DFT results

LiCuAl2S4 [I-4] by r2SCAN + SOC => valence spin splitting 29 meV, conduction spin splitting 0.00 meV
LiBaBi [P6_3/mmc] by r2SCAN + SOC => valence spin splitting 0.00 meV, valence spin splitting coefficient α 0.00 eV Å, conduction spin splitting 0.00 meV, conduction spin splitting coefficient α 0.00 eV Å
K3YIn2O6 [C2/m] by r2SCAN + SOC => valence spin splitting 0.00 meV, valence spin splitting coefficient α 0.00 eV Å, conduction spin splitting 0.00 meV, conduction spin splitting coefficient α 0.00 eV Å
MgSiF6 [R-3] by r2SCAN + SOC => valence spin splitting 0.00 meV, valence spin splitting coefficient α 0.00 eV Å, conduction spin splitting 0.00 meV, conduction spin splitting coefficient α 0.00 eV Å
K3Ca3IO8 [R-3m] by r2SCAN + SOC => valence spin splitting 0.00 meV, valence spin splitting coefficient α 0.00 eV Å, conduction spin splitting 0.00 meV, conduction spin splitting coefficient α 0.00 eV Å
YSiS3 [P2_1/c] by r2SCAN + SOC => valence spin splitting 0.00 meV, valence spin splitting coefficient α 0.00 eV Å, conduction spin splitting 0.00 meV, conduction spin splitting coefficient α 0.00 eV Å
C5H7ClNO4PZn [P21/c] by r2SCAN + SOC => valence spin splitting 0.00 meV, valence spin splitting coefficient α 0.00 eV Å, conduction spin splitting 0.00 meV, conduction spin splitting coefficient α 0.00 eV Å
MgO [P6_3mc] by r2SCAN + SOC => valence spin splitting 0.00 meV, conduction spin splitting 0.00 meV